* *MoCl3 → *MoCl2 + *Cl over Mo(321): harmonic transition-state theory on rev-vdW-DF2 (remark: this method missed its lab check on barriers; no saddle, as the path falls straight to the products; a reactant or product has no intact minimum; further bonds break past the saddle) log10 of the site-normalized backward rate constant in s⁻¹ at unit coverages, 300 °C 4.3
* Ru(cyclo-C(CH2CH2)CHCHCHCHCH)(CH2CHCHCH2)* → Ru(CH2CHCHCH2)* + cyclo-C(CH2CH2)CHCHCHCHCH* on Ru(10-15): harmonic transition-state theory on rev-vdW-DF2 (remark: this method missed its lab check on barriers; the barrier may be too low, as DFT didn't follow the whole path) log10 of the site-normalized backward rate constant in s⁻¹ at unit coverages, 300 °C 6.6
* the reaction Al(CH3)2Cl* + CoCl2* → Al(CH3)2Cl2* + CoCl* on Al/Co-terminated CoAl(110): harmonic transition-state theory on r2SCAN+rVV10//rev-vdW-DF2 (remark: the same calculation in rev-vdW-DF2 missed its lab check on barriers; a bond is so stretched that an adsorbate may be little more than its pieces; a pose with a barely broken bond is lower; the energy of spin polarization is rev-vdW-DF2's; the program warned about an electronic state; close to its periodic image, so may depend on the cell's size; may be too high, as its change with spin is borrowed; only an estimate, as no saddle converged; the slab's lower magnetic state isn't used) log10 of the site-normalized backward rate constant in s⁻¹ at unit coverages, 300 °C 3.3
* dissociation of adsorbed cyclo[CH(SiI)CHCHCHCH] into adsorbed Cp and SiI on the Si-terminated (112) surface of tetragonal MoSi2: harmonic transition-state theory on r2SCAN+rVV10//rev-vdW-DF2 (remark: the same calculation in rev-vdW-DF2 missed its lab check on barriers; the surface itself rearranges; a lower minimum than the products' lies just after the saddle) log10 of the site-normalized backward rate constant in s⁻¹ at unit coverages, 300 °C 8.4
* I atom transfer from adsorbed SiClI3 to the Si-terminated TaSi2(10-12) surface, leaving SiClI2*: harmonic transition-state theory on r2SCAN+rVV10//rev-vdW-DF2 (remark: the same calculation in rev-vdW-DF2 missed its lab check on barriers; the surface itself rearranges) log10 of the site-normalized backward rate constant in s⁻¹ at unit coverages, 300 °C -3.9
* the reaction cyclo[CH(SiI3)CHCHCHCH]* → cyclo[CH(SiI2)CHCHCHCH]* + I* on Si-terminated C49-TiSi2(021) (axes a < c < b): harmonic transition-state theory on RPBE//rev-vdW-DF2 log10 of the site-normalized backward rate constant in s⁻¹ at unit coverages, 300 °C 3.9, log10 of the fraction of gas-phase collisions with the surface that lead to reaction at 300 °C -15.2
* surface reaction AlH(CH3)2* + Ti(CH3)Cl3* → AlH(CH3)2Cl* + Ti(CH3)Cl2* on the Al-terminated γ-TiAl(110) surface: harmonic transition-state theory on optB88-vdW//rev-vdW-DF2 (remark: the same calculation in rev-vdW-DF2 missed its lab check on barriers; a bond is so stretched that an adsorbate may be little more than its pieces) log10 of the site-normalized backward rate constant in s⁻¹ at unit coverages, 300 °C 8.7
* SiF2N(CH3)2_ads → SiFN(CH3)2_ads + F_ads on silicon-terminated tetragonal WSi2(112): harmonic transition-state theory on r2SCAN+rVV10//rev-vdW-DF2 (remark: the same calculation in rev-vdW-DF2 missed its lab check on barriers; a lower minimum than the products' lies just after the saddle) log10 of the site-normalized backward rate constant in s⁻¹ at unit coverages, 300 °C 9.1
* CH2C* dissociation into CH2* and C* on the Al/Sc-terminated Al3Sc(111) surface: harmonic transition-state theory on RPBE//rev-vdW-DF2 (remark: an adsorbed atom has sunk below the surface) log10 of the site-normalized backward rate constant in s⁻¹ at unit coverages, 300 °C -5.3
* reaction SiCl* + H* → HCl* + Si* on Co/Si-terminated CoSi(100) precovered with 16.2 Si per nm², 1.17 nm² of surface per periodic cell: harmonic transition-state theory on r2SCAN+rVV10//rev-vdW-DF2 (remark: the same calculation in rev-vdW-DF2 missed its lab check on clean surfaces' barriers; the surface itself rearranges; the layer rearranges into a lower form than its reference; the barrier may be far too high, as the path may not begin at the reactant's lowest pose; the layer is metastable; the slab's lower magnetic state isn't used) log10 of the site-normalized backward rate constant in s⁻¹ at unit coverages, 300 °C 2.8
* the reaction RhH(PF3)3* → Rh(PF3)3* + H* on Rh(111): harmonic transition-state theory on rev-vdW-DF2 (remark: this method missed its lab check on barriers; a bond is so stretched that an adsorbate may be little more than its pieces) log10 of the site-normalized backward rate constant in s⁻¹ at unit coverages, 300 °C 10.2
* reaction Ti(N(CH3)2)2(NH2)Cl* → Ti(N(CH3)2)2(NH2)* + Cl* on N/Ti-terminated TiN(100): harmonic transition-state theory on rev-vdW-DF2 (remark: this method missed its lab check on barriers; a lower minimum than the products' lies just after the saddle) log10 of the site-normalized backward rate constant in s⁻¹ at unit coverages, 300 °C 12.5
* TaCl5(a) + H(a) → TaCl4(a) + HCl(a) on Al3Ta(110) (Al-terminated): harmonic transition-state theory on optB88-vdW//rev-vdW-DF2 (remark: the same calculation in rev-vdW-DF2 missed its lab check on barriers; the program warned about an electronic state; only an estimate, as no saddle converged) log10 of the site-normalized backward rate constant in s⁻¹ at unit coverages, 300 °C 6.8
* splitting of adsorbed IrF into iridium and fluorine adatoms on the (211) face of iridium already covered with 11.0 oxygen atoms per square nanometer, 1.09 nm² of surface per periodic cell: harmonic transition-state theory on optB88-vdW//rev-vdW-DF2 (remark: the same calculation in rev-vdW-DF2 missed its lab check on clean surfaces' barriers; the layer rearranges into a higher form than its reference, and a lower one may exist; an adsorbed state may be short-lived; the barrier may be too high, as the path starts above the reactants' lowest state; the search may have missed a lower arrangement of the layer) log10 of the site-normalized backward rate constant in s⁻¹ at unit coverages, 300 °C 10.4
* SiH3OC(CH3)(CHC(CH3)(O))(a) → acac(a) + SiH3(a) on CoSi2 (110) with Co/Si termination, acac: acetylacetonate: harmonic transition-state theory on optB88-vdW//rev-vdW-DF2 (remark: the same calculation in rev-vdW-DF2 missed its lab check on barriers; it probably has a faster way to split) log10 of the site-normalized backward rate constant in s⁻¹ at unit coverages, 300 °C -0.7, log10 of the fraction of gas-phase collisions with the surface that lead to reaction at 300 °C 0.0